DFT results

Ba3Zn2 (P-3m1)
functional: AM05
density of states within about 0.2 eV of the Fermi level: 1.176 states/eV per atom

Pb2SnSTe2 (P3m1), at a pressure of 6 GPa
functional: HISS
calculated band gap: 0.43 eV

VRuO4 (Cmmm), with the lattice vectors of TaRuO4
functional: HSE06
net magnetic moment: 0.50 μB per atom

V5Al (Cmmm)
functional: PET-OMat-S (machine-learned potential)
formation energy: -0.11 eV per atom

RuNi3 (I4/mmm)
functional: r²SCAN
remark: without LO-TO splitting
highest zone-center phonon frequency: 284 cm⁻¹

Ti2Sn (I4/mmm), on the lattice of Hf2Sn
functional: PBEsol+DMFT
largest lasting moment of a d shell in the paramagnet: 0.263 μB
largest instantaneous moment of a d shell: 1.708 μB
mass enhancement of the quasiparticles: 1.293

CsSnO6I (P312)
functional: SevenNet-0 (machine-learned potential)
formation energy: -1.14 eV per atom

WFe2Ni (P4/mmm), at 2.5 GPa
functional: r²SCAN
lowest optical phonon at the zone centre (negative if imaginary): 161.1 cm⁻¹

Cu7AgO4 (C2/m)
functional: r²SCAN
highest zone-centre vibration of the computed cell: 696.4 cm⁻¹

HfSeTe (P-3m1)
functional: rVV10
density of states within about 0.2 eV of the Fermi level: 0.251 states/eV per atom

PoSe2 (C2/m)
functional: LDA
remark: doubtful: it relaxed to a cell whose proportions differ from the given one's by over 8%
shear modulus (Hill average): 24.63 GPa
Young's modulus (Hill average): 62.64 GPa
Poisson's ratio (Hill average): 0.272

SbN9 (R-3)
functional: r2SCAN+D3(BJ)
lattice constant a: 7.173 Å
lattice constant c: 19.18 Å
density: 2.888 g/cm³
mean distance to the nearest neighbour: 1.261 Å
shortest distance from Sb to its first shell of neighbours: 2.153 Å
longest distance from Sb to its first shell of neighbours: 2.153 Å

TiVMo2O6 (R3), (0001) plane strained biaxially by +1.2%
functional: PET-OMat-S (machine-learned potential)
remark: without LO-TO splitting
highest zone-center phonon frequency: 606 cm⁻¹

Ag10PtAu (Fmmm), (100) plane strained biaxially by +3%
functional: SOGGA
remark: doubtful
energy relative to the unstrained cell: 18.28 meV/atom

Pt3Cu2 (R-3m), at a pressure of 16 GPa
functional: mBEEF
volume: 12.7 Å³ per atom

Pt3Al (P-6m2)
functional: WC
remark: doubtful
mean Fermi velocity: 6.345 10⁵ m/s